Simulation summary

| Compound | System | Functional | Remark | Result |
|---|---|---|---|---|
| Ta(NH2)F5* → Ta(NH)F5* + H* on the N-terminated ε-TaN(10-11) surface | - | RPBE//rev-vdW-DF2 | this method puts whole depositions too far uphill; a bond is so stretched that an adsorbate may be little more than its pieces | energy change of the surface reaction, each species adsorbed on its own -1.29 eV |
| amorphous Si3N4 with 4.3 NH2 and 4.3 NH per nm², carrying the product of N-H* + Ru(EtCp)(dmpd) → N-Ru(EtCp)* + Hdmpd | reaction Ru(EtCp)* + H2 → RuH(EtCp)* + H* (with that H on an atom that held the fragment), 1.16 nm² cell | rev-vdW-DF2//r2SCAN+rVV10 | not checked against measurements; its edge-sharing tetrahedra may be unusually reactive; one patch of a glass that a learned potential made; the precursor's own reaction is doubtful; the reference surface relaxed to a lower form; the slab has a lower form | final-state energy with products adsorbed, relative to reactants at infinite separation -0.23 eV |